| Formula | Symmetry | Case | Method | Result |
|---|---|---|---|---|
| cubic BaSnO3 | Pm-3m | - | HSE06 with spin-orbit coupling where it matters, averaged at 300 K | avg. mh* at the HSE06 level 1.88 m₀ |
| rhombohedral Tl₂BaTe₂ | #166 | carriers: holes | a calculation of masses (PBEsol's bands fitted to HSE06's, with spin-orbit coupling) | avg. mh* at the HSE06 level 0.30 m₀; smallest eigenvalue of the HSE06 hole effective mass tensor 0.24 m₀; HSE06 hole effective mass along the heaviest direction 0.62 m₀; m*_DOS,h (HSE06) 0.31 m₀; assured hole DOS mass mdh calculated with the HSE06 hybrid functional 0.31 m₀; HSE06 hole complexity factor 1 |